Calculated properties

Q: What does r2SCAN give for an O atom (bonded to 1 In and 2 Ga; 2.99 Å from the defect) at interstitial H (charge -1; as H on metal; nearest metals Ga at 1.5 Å, Ga at 2.6 Å, Ga at 2.9 Å, In at 2.9 Å and Ga at 3.0 Å) in a-InGaO (In:Ga = 1:1) (remark: not checked against measurements; a learned potential made the glass; usually not the lowest form at this charge; includes a lasting rearrangement of the glass; without the cell's charged background, about 0.2 eV higher per unit of positive charge; with the core hole its sign may differ)?
A: The O 1s BE shift (initial state only) vs. mean O BE of the defect-free film is 0.21 eV and the change in the atom's initial-state O 1s binding energy on introducing the defect is 0.05 eV.